Calculated properties

- In₂CrAsTe₃ (space group R3m): DFT-r2SCAN D_calc 5.72 g/cm^3, decomposition energy ΔE_d (compound minus competing phases) 28 meV per atom, atomisation energy per atom 2.98 eV/atom
- Sr₃Ge₂N₂ (space group P2₁/m): DFT-PBE formation energy -0.66 eV/atom
- Ba₂₀Er₉NbO₃₆ (space group P-3): DFT-r2SCAN D_calc 6.93 g/cm^3, decomposition energy ΔE_d (compound minus competing phases) 31 meV per atom
- MoMnP (space group Pnma): DFT-r2SCAN site magnetic moment (max.) 2.31 μ_B, μ_0M 0.00 T, unsigned degree of spin polarisation at E_F 0.0 %, energy of the lowest non-ferromagnetic order relative to the ferromagnetic state -78.1 meV per magnetic atom
- KMoF₄ (space group Immm): DFT-PBE average volume per atom 17.2 Å3/atom
- RbAlH₄ (space group I4₁/amd): DFT-r2SCAN D_calc 1.93 g/cm^3, decomposition energy ΔE_d (compound minus competing phases) 6 meV per atom, atomisation energy per atom 2.56 eV/atom
- Cs₂MoO₄ (space group P-3m1): DFT-PBE magnetic moment 0.00 μB per atom
- Sc₂Ni₆B (space group Fm-3m): DFT-PBE average volume per atom 12.1 Å3/atom
- KIrO3 (space group Cmcm): DFT-r2SCAN formation energy -1.20 eV/atom
- RbGaH₂ (space group I4₁/amd): DFT-HSE06 calculated band gap 0.93 eV
- LiNiFe2F8 (space group P-1): r2SCAN+U D_calc 4.04 g/cm^3, decomposition energy ΔE_d (compound minus competing phases) 9 meV per atom
- gamma-LiBO₂: r2SCAN+D4 D_calc 2.92 g/cm^3, decomposition energy ΔE_d (compound minus competing phases) -36 meV per atom [experimental value: LiBO2 (P21/c): density = 2.223 g/cm³ (298 K)]
- Li2Ti3O6 (space group P-1): DFT-r2SCAN magnetic moment 0.00 μB per atom
- Pr₂Hf₄O₁₁ (space group C2): DFT-PBE (remark: 4f moments left out) magnetic moment 0.00 μB per atom
- Li₃Rh₄B₄ (space group P-1): DFT-r2SCAN calculated band gap 0.00 eV
- Rh₂O₃ (space group P2₁/m): DFT-r2SCAN formation energy -0.72 eV/atom [experimental value: Rh2O3 (phase not stated): formation enthalpy = -383 kJ/mol (298 K)]